First-principles data

With r2SCAN+rVV10, we obtain for one CH<sub>4</sub> molecule interacting with a free-standing graphene sheet with a ring hexavacancy whose 6 edge atoms are each bonded to one H atom (permeation TS) an ω<sub>max</sub> of the guest (harmonic, fixed sheet) of 3267 cm⁻¹, an ω<sub>harm</sub> of the guest (2nd highest mode, fixed sheet) of 3233 cm⁻¹, a 3rd highest harmonic vibrational frequency of the guest (sheet fixed) of 3173 cm⁻¹, a 4th highest harmonic vibrational frequency of the guest with the sheet fixed of 3067 cm⁻¹, a 5th highest harmonic vibrational frequency of the guest with the sheet fixed of 1620 cm⁻¹ and a 6th highest harmonic vibrational frequency of the guest with the sheet fixed of 1554 cm⁻¹.